Simulation summary

We ran HSE06 on CsCl2 (I4/mmm) (-1% uniaxial strain along [100]) and found that its theoretical energy gap is 3.36 eV.

We ran r2SCAN+SOC on monoclinic tin(IV) oxide (P21) and found that its theoretical energy gap is 2.76 eV. Experiment gives SnO2 (rutile, P42/mnm) a band gap of 3.59 eV (direct forbidden).

When rhombohedral NiMo3Ta2 (R-3m) (on the lattice of Ta2V3Ni) is calculated with HSE03+SOC, the theoretical energy gap is 0.00 eV.

We ran PBEsol on triclinic In2ZnS2Se2 (P1) (at 6 GPa) and found that its theoretical energy gap is 1.12 eV.

When monoclinic Al2SSe2 (C2/m) is calculated with DD-RSH-CAM, the theoretical energy gap is 2.08 eV.

We ran r2SCAN+D3(BJ) on orthorhombic K3F2Br (Immm) and found that its theoretical energy gap is 5.38 eV.

We ran WC on tetragonal Sn2AgMgSr (I-4m2) (+3% uniaxial strain along [001], other dimensions held) and found that its theoretical energy gap is 0.00 eV.

When orthorhombic ZnNiSc2 (Amm2) (on the lattice of Y2NiZn) is calculated with HSE06, the theoretical energy gap is 0.00 eV.